Computed values

| compound | case | method | remark | result |
|---|---|---|---|---|
| a-InGaZnO4 (low density, 5.24 g/cc) | O atom (neighbours Ga at 1.81 Å (which has 4 O), Ga at 1.87 Å (4 O), In at 2.23 Å (6 O)), no defects, quench #3, broadening = 1 eV, energy calibrated to expt. ZnO peak | r2SCAN with half a core hole | not checked against measurements; a learned potential made the glass | cross section at the 1st of 2 maxima in the O K-edge NEXAFS spectrum 1.35 Mb; O K-edge absorption cross section at the 2nd of 2 peaks 0.43 Mb |
| amorphous In-Ga-Zn oxide (In:Ga:Zn = 2:1:1) | O atom (neighbours Ga at 1.82 Å (which has 4 O), In at 2.11 Å (5 O), In at 2.23 Å (6 O)), defect-free, quenched sample 1, 1 eV broadening, energy scale calibrated to ZnO's measured peak | r2SCAN with a full core hole | not checked against measurements; a learned potential made the glass | cross section at the 1st of 2 maxima in the O K-edge NEXAFS spectrum 1.00 Mb; O K-edge absorption cross section at the 2nd of 2 peaks 0.85 Mb |
| amorphous Ga2O3 | O atom (neighbours Ga at 1.89 Å (which has 5 O), Ga at 2.05 Å (5 O), Ga at 2.07 Å (4 O), Ga at 2.16 Å (5 O); 3.45 Å from the defect) at an O vacancy (charge +2; the missing O was bonded to 3 Ga; nearest metals Ga at 2.4 Å, Ga at 2.5 Å, Ga at 2.6 Å, Ga at 3.5 Å and Ga at 3.5 Å), broadening width 1 eV, energies corrected to reproduce the experimental peak in ZnO | r2SCAN with half a core hole | not checked against measurements; a learned potential made the glass; includes a lasting rearrangement of the glass | cross section at the 1st of 3 maxima in the O K-edge NEXAFS spectrum 1.23 Mb; O K-edge absorption cross section at the 2nd of 3 peaks 0.84 Mb; oxygen K-edge X-ray absorption cross section at peak 3 of 3 1.20 Mb |
| amorphous phase of In-Ga-Zn-O with 10:1:1 cation stoichiometry | O atom (neighbours In at 2.06 Å (which has 5 O), In at 2.09 Å (6 O), In at 2.10 Å (5 O)), no defects, quench #1, broadening = 1 eV, energy calibrated to expt. ZnO peak | LAK with a full core hole on r2SCAN geometries | not checked against measurements; a learned potential made the glass | cross section at the 1st of 4 maxima in the O K-edge NEXAFS spectrum 0.94 Mb; O K-edge absorption cross section at the 2nd of 4 peaks 0.66 Mb; oxygen K-edge X-ray absorption cross section at peak 3 of 4 0.62 Mb; absolute height of the 4th of 4 oxygen K-edge XAS peaks 0.40 Mb |
| amorphous In-Zn-O with In:Zn = 1:3 | O atom (neighbours Zn at 1.97 Å (which has 4 O), Zn at 1.99 Å (4 O), Zn at 1.99 Å (4 O), In at 2.16 Å (5 O)), no defects, quench #1, broadening = 1 eV, energy calibrated to expt. ZnO peak | LAK with a full core hole on r2SCAN geometries | not checked against measurements; a learned potential made the glass | cross section at the 1st of 5 maxima in the O K-edge NEXAFS spectrum 0.94 Mb; O K-edge absorption cross section at the 2nd of 5 peaks 1.13 Mb; oxygen K-edge X-ray absorption cross section at peak 3 of 5 0.62 Mb; absolute height of the 4th of 5 oxygen K-edge XAS peaks 0.52 Mb; absolute height of the 5th of 5 oxygen K-edge XAS peaks 0.36 Mb |
| amorphous phase of In-Ga-Zn-O with 1:3:6 cation stoichiometry | O atom (neighbours Ga at 1.90 Å (which has 4 O), Zn at 1.96 Å (3 O), Zn at 2.03 Å (5 O), Zn at 2.07 Å (3 O); 2.93 Å from the defect) at an O vacancy (charge 0; the missing O was bonded to 1 Ga and 3 Zn; nearest metals Ga at 1.6 Å, Zn at 1.6 Å, Zn at 1.9 Å, Zn at 2.5 Å and Zn at 3.3 Å), broadening width 1 eV, energies corrected to reproduce the experimental peak in ZnO | LAK with a full core hole on r2SCAN geometries | not checked against measurements; a learned potential made the glass | cross section at the 1st of 3 maxima in the O K-edge NEXAFS spectrum 1.13 Mb; O K-edge absorption cross section at the 2nd of 3 peaks 0.97 Mb; oxygen K-edge X-ray absorption cross section at peak 3 of 3 0.57 Mb |
| amorphous phase of In-Ga-Zn-O with 1:1:2 cation stoichiometry | O atom (neighbours Ga at 1.82 Å (which has 4 O), In at 2.09 Å (5 O), In at 2.13 Å (5 O); 2.74 Å from the defect) at an O vacancy (charge +2; the missing O was bonded to 1 In and 2 Ga; nearest metals In at 2.2 Å, Ga at 3.0 Å, Ga at 3.0 Å, Zn at 3.1 Å and Ga at 3.4 Å), broadening width 1 eV, energies corrected to reproduce the experimental peak in ZnO | r2SCAN with half a core hole | not checked against measurements; a learned potential made the glass | cross section at the 1st of 3 maxima in the O K-edge NEXAFS spectrum 0.77 Mb; O K-edge absorption cross section at the 2nd of 3 peaks 0.98 Mb; oxygen K-edge X-ray absorption cross section at peak 3 of 3 1.06 Mb |
| amorphous In2O3 | O atom (of a hydroxyl; neighbours In at 2.23 Å (which has 6 O), In at 2.28 Å (6 O), In at 2.38 Å (6 O), In at 2.58 Å (6 O); H at 0.970 Å; 0.97 Å from the defect) at interstitial H (charge +1; as a hydroxyl; nearest metals In at 2.5 Å, In at 2.5 Å, In at 2.6 Å, In at 2.7 Å and In at 2.8 Å), 1 eV broadening, energy scale calibrated to ZnO's measured peak | r2SCAN with a full core hole | not checked against measurements; a learned potential made the glass | cross section at the 1st of 2 maxima in the O K-edge NEXAFS spectrum 1.05 Mb; O K-edge absorption cross section at the 2nd of 2 peaks 1.16 Mb |